Simulation summary

Q: What does HSE06 on r²SCAN geometries give for an O atom (neighbours Ga at 1.86 Å (which has 4 O), Ga at 1.87 Å (3 O), Ga at 1.94 Å (4 O); 3.0 Å from the defect) at an O vacancy (charge +1; the missing O was bonded to 1 Ga and 2 Zn; nearest metals Ga at 1.8 Å, Zn at 2.6 Å, Zn at 2.8 Å, In at 3.0 Å and Ga at 3.7 Å) in low-density a-InGaZnO4 (ρ = 4.75 g/cm³) (remark: not checked against measurements; a learned potential made the glass; this form is never the stable one in HSE06)?
A: The ¹⁷O Fermi contact term is -45.4 MHz, the oxygen-17 principal hyperfine parameter A of smallest magnitude is -33.8 MHz, the ¹⁷O HFC tensor principal value of intermediate magnitude is -34.2 MHz and the ¹⁷O hyperfine tensor eigenvalue of greatest magnitude is -68.1 MHz.